Calculated properties

We ran HSE06 ΔSCF on r²SCAN+rVV10 geometries on an O atom (in Cl3HMoO; bonded to H and Mo, and to Hf of the surface) of the adsorbed product of the step O-MoCl4* + H2O → O-MoCl3(OH)* + HCl (earlier: MoCl5 binds at O-H and loses Cl as HCl) on hydroxylated monoclinic HfO2(-111), with 2.3 terminal OH and 2.3 bridging OH per nm² (coverage 0.76 per nm²) (remark: its lab check passed, but had no case like this; the product may have lower forms) and found that its O 1s binding energy (referenced to the vacuum level of the adsorbate-free surface, calibrated to one measured line) is 536.88 eV and its binding energy offset of the oxygen 1s photoemission peak from the substrate's own peak is 1.69 eV.